Within PBEsol, Nb3Ta2Mo2 [R-3m] (on the lattice of Nb3W2Mo2) is found to have a density of states within about 0.2 eV of the Fermi level of 0.855 states/eV per atom.
Ga5InNPAs4 [Pmm2] was studied in HSE06, where its volume equals 21.0 Å³ per atom.
Within r2SCAN, Ag3Cs3Sb2 [R-3m] is found to have a static permittivity of 11.8.
Within PBEsol, PtCaSiGe2 [I4mm] (biaxially strained by +2.4% in the (110) plane, cell otherwise fixed) (remark: without LO-TO splitting) is found to have a top optical phonon of 350 cm⁻¹.
WNbSSe3 [P3m1] (under 2 GPa pressure) was studied in r2SCAN+D3(BJ), where its volume equals 19.8 Å³ per atom.
Within PET-OMat-S (machine-learned potential), CoHf5 [P4/mmm] is found to have a bulk modulus of 106 GPa.
Within r2SCAN, YSc2InN4 [Pmmm] (+2.25% biaxial strain in the (010) plane, other dimensions held) is found to have a calculated smallest direct gap of 1.082 eV.
vanadium aluminium carbide [R-3m] was studied in r2SCAN+rVV10, where its volume equals 12.0 Å³ per atom.